DFT results

C12H14N4O2 in P21/c, at 4.5 GPa | HSE06+D3 | computed smallest valence-to-conduction band gap at the same k-point 4.205 eV
VCrMnGe in F-43m, -3.6% axial strain along [110] at fixed cross-section | r2SCAN-L (remark: doubtful) | density of states N(E) averaged over approximately EF ± 0.2 eV 0.641 states/eV per atom | average vF 2.214 10⁵ m/s | degree of spin polarisation around EF -91.96 % | maximum spin magnetic moment on a single atom 1.499 μ_B